Simulation summary

Compound	Symmetry	System	Method	Remark	Result	observed
8H-silicon carbide	P63mc	manganese atom occupying a silicon lattice site (MnSi) (site 2 of 4), with 12.5% manganese	DFT (r2SCAN)	-	a-axis lattice constant 3.082 Å; cell parameter along the c axis 20.34 Å; average nearest-neighbor distance at the 4-coordinate dopant site 1.951 Å; volume change per atom 1.190 %	-
CaSn3S4	Cmmm	Br substituting for S (next to 2 Ca and 4 Sn), 1 in 16	DFT (r2SCAN)	doubtful: the cells may differ in a second way, such as a distortion that only some of them made, so their differences needn't come from the stated change	a-axis lattice constant 8.499 Å; volume change per atom 4.279 %	-
magnesium peroxide (MgO2)	Pa-3	cadmium atom occupying a magnesium lattice site (CdMg), 1 out of 16	DFT (r2SCAN)	-	a-axis lattice constant 4.866 Å; average nearest-neighbor distance at the 6-coordinate dopant site 2.253 Å; volume change per atom 2.013 %	-
Ti2TaNbC2	P3m1	-	DFT (r2SCAN)	-	a-axis lattice constant 3.087 Å; cell parameter along the c axis 19.72 Å	-
Rh2NiAl	P4/mmm	iron atom occupying an aluminum lattice site (FeAl), 1 out of 8	DFT (PBEsol)	-	a-axis lattice constant 4.048 Å; cell parameter along the c axis 3.065 Å; average nearest-neighbor distance at the 8-coordinate dopant site 2.546 Å; volume change per atom -0.046 %	-
Ca2Ir4ZnGa3	P-4m2	Al substituting for Ga (5-fold site), 6.67% Al	DFT (r2SCAN)	-	a-axis lattice constant 4.197 Å; cell parameter along the c axis 10.23 Å; average nearest-neighbor distance at the 5-coordinate dopant site 2.450 Å; volume change per atom 0.100 %	-
GdNiAl	P-62m	Lu substituting for Gd, 1 in 9	DFT (PBEsol)	-	a-axis lattice constant 6.823 Å; cell parameter along the c axis 3.936 Å; average nearest-neighbor distance at the 11-coordinate dopant site 2.977 Å; volume change per atom -0.642 %	-
Hg3ZnSe2Te2	Pm	I substituting for Te (next to 4 Hg), 1 in 8	DFT (r2SCAN)	-	a-axis lattice constant 7.717 Å; b-axis lattice constant 4.406 Å; cell parameter along the c axis 7.738 Å; average nearest-neighbor distance at the 4-coordinate dopant site 3.074 Å; volume change per atom 1.010 %	-
ICl	Cmcm	Te substituting for I, 1 in 16	r2SCAN+D3(BJ)	-	a-axis lattice constant 6.816 Å; b-axis lattice constant 4.853 Å; cell parameter along the c axis 8.339 Å; average nearest-neighbor distance at the 2-coordinate dopant site 2.577 Å; volume change per atom -0.601 %	-
Zr4PdAg	P4/mmm	-	DFT (r2SCAN)	-	a-axis lattice constant 3.303 Å; cell parameter along the c axis 11.37 Å; theoretical density 7.753 g/cm3; average nearest-neighbor distance 2.957 Å; shortest interatomic distance d_min 2.897 Å	-
Hf4CuGaC2	P-6m2	-	DFT (r2SCAN)	-	a-axis lattice constant 3.267 Å; cell parameter along the c axis 13.64 Å	-
FeV2O4	Fd-3m	magnesium atom occupying an iron lattice site (Mg_Fe), 1 out of 4	DFT (PBEsol)	-	a-axis lattice constant 8.303 Å; average nearest-neighbor distance at the 4-coordinate dopant site 1.952 Å; volume change per atom 0.467 %	-
Cd3SnS2Se2	Pmm2	-	DFT (r2SCAN)	-	a-axis lattice constant 4.002 Å; b-axis lattice constant 5.661 Å; cell parameter along the c axis 7.989 Å; theoretical density 6.220 g/cm3; average nearest-neighbor distance 2.790 Å; average bond length from Se to its 6 closest atoms 2.856 Å	-
Pt2Te3	R-3m	-	DFT (r2SCAN)	-	a-axis lattice constant 4.017 Å; cell parameter along the c axis 53.52 Å	a = 4.003, c = 50.89 Å (rhombohedral, hexagonal axes)
Na3Cu2SbO6	C2/m	Bi substituting for Cu, 1 in 6	DFT (r2SCAN)	not the ground state	a-axis lattice constant 5.802 Å; b-axis lattice constant 9.161 Å; cell parameter along the c axis 5.861 Å; average nearest-neighbor distance at the 4-coordinate dopant site 2.292 Å; volume change per atom 5.259 %	-
Sc5Sn3	P63/mcm	gallium atom occupying a tin lattice site (GaSn), 1 out of 12	DFT (r2SCAN)	-	a-axis lattice constant 8.388 Å; cell parameter along the c axis 6.097 Å; average nearest-neighbor distance at the 11-coordinate dopant site 3.084 Å; volume change per atom -0.807 %	-